trigonal HfNb$_{3}$Mo$_{2}$N$_{6}$ (space group P3m1, No. 156), O$_{N}$ defect (site 5 of 6), x_O = 16.7%; HISS; near-Fermi-level density of states (DOS, window half-width ≈ 0.4 eV) 0.303 states/eV per atom
trigonal Y$_{3}$PdIn$_{2}$Al$_{3}$ (space group P31m, No. 157), Pd$_{Y}^{0}$ defect, 27-site supercell, all Δμ = 0 relative to the elemental phases; HSE06 hybrid DFT (remark: doubtful: it includes the strain energy of another functional's geometry); formation energy E$_{f}$ 1.93 eV
orthorhombic Pd$_{4}$Ni$_{4}$SnGe$_{3}$ (space group Fmm2, No. 42); DFT (PBEsol); cell volume per atom 13.9 Å³ per atom
Ga3Al2P2Sb3 (space group R3m), (11-20) surface, 8.3 Å film; HSE06 hybrid DFT; calculated VBM–CBM gap 1.41 eV
tetragonal HfZr$_{2}$Cu (space group P4/mmm, No. 123), (110)-oriented surface, d$_{slab}$ = 6.7 Å; HISS; E$_{vac}$ − E$_{F}$ 3.84 eV
trigonal RaSr$_{2}$Cd$_{6}$As$_{6}$ (space group P$\bar{3}$1m, No. 162); SCAN0 (remark: doubtful: it includes the strain energy of another functional's geometry); mixing enthalpy with respect to P$\bar{3}$m1 RaCd$_{2}$As$_{2}$ and P$\bar{3}$m1 SrCd$_{2}$As$_{2}$ 11.66 meV per atom
A15 W, Co$_{W}$ defect (14-fold site), substitution level 1/32; DFT (PBEsol); unit-cell parameter a 5.017 angstrom; average bond length at the dopant site (14 nearest neighbors) 2.897 angstrom; per-atom volume change ΔV/V$_{0}$ -0.911 %
cubic Fe (space group Fm$\bar{3}$m, No. 225); HSE06 hybrid DFT; near-Fermi-level density of states (DOS, window half-width ≈ 0.2 eV) 0.458 states/eV per atom; spin polarization near E$_{F}$ -60.51 %
CdAl4As4S (space group Cm); r2SCAN meta-GGA; unit-cell parameter a 6.974 angstrom; cell parameter along the b axis 4.029 angstrom; lattice parameter c 16.72 angstrom; ρ 3.942 g/cm^3; average distance from each atom to its closest neighbor 2.432 angstrom; mean nearest-neighbour (NN) distance of arsenic for a coordination number of 4 2.468 angstrom
monoclinic Y$_{2}$Cu$_{2}$O$_{5}$ (space group C2/m, No. 12), (100)-oriented surface, d$_{slab}$ = 11.5 Å; HSE06 hybrid DFT (remark: doubtful); E$_{vac}$ − E$_{F}$ 4.92 eV
Zn2SeTe (space group R3m), neutral Te-on-Zn antisite (next to 1 Se and 3 Te), 28-atom cell, from the pure elements; PET-OMAD-S (machine-learned potential); formation energy E$_{f}$ 2.99 eV
tetragonal VNi$_{2}$Al$_{3}$ (space group P4/mmm, No. 123); MACE-MPA-0 (machine-learned potential); elastic modulus C$_{44}$ 113.6 GPa; Poisson's ratio ν$_{H}$ in the Hill approximation 0.316; polycrystalline longitudinal sound velocity 6.492 km/s; transverse acoustic velocity v$_{T}$ in polycrystalline form 3.369 km/s; Debye temperature (elastic) 480.9 K
Ti6Bi2N (space group P-3m1); r2SCAN meta-GGA; cell volume per atom 16.7 Å³ per atom
tetragonal Ta$_{2}$WC$_{3}$ (space group I4/mmm, No. 139); r2SCAN+rVV10; cell volume per atom 10.8 Å³ per atom
SrIn2I4 (space group C2/m); r2SCAN+D4; electron band mass 0.47 m_e
Pt3Ni7 (space group Pmm2), (110) surface, 6.3 Å film; HSE06 hybrid DFT (remark: doubtful: the cells may be in different spin or electronic states, so their differences needn't come from the stated change); magnetic moment per atom 0.80 μB/atom